Calculated properties

Q: What does r2SCAN meta-GGA give for 2H-TaNaS2?
A: The volumetric mass density is 6.33 g/cm³, the energy relative to competing phases is 9 meV/atom and the cohesion energy is 5.10 eV/atom.

Task: estimate the r2SCAN meta-GGA result for TiAl2Si (space group Pmma).
Answer: volumetric mass density 3.55 g/cm³, energy relative to competing phases 138 meV/atom, cohesion energy 4.43 eV/atom and electronic density of states at the Fermi level N(E_F) 0.48 per eV per atom

Task: estimate the r2SCAN meta-GGA result for cadmium chloride hydroxide (space group No. 164).
Answer: volumetric mass density 4.33 g/cm³, energy relative to competing phases 68 meV/atom and cohesion energy 3.10 eV/atom

Task: estimate the r2SCAN meta-GGA result for intermetallic TiPd3Zn2 (space group No. 10).
Answer: volumetric mass density 9.52 g/cm³, energy relative to competing phases 62 meV/atom, cohesion energy 3.88 eV/atom and electronic density of states at the Fermi level N(E_F) 0.46 per eV per atom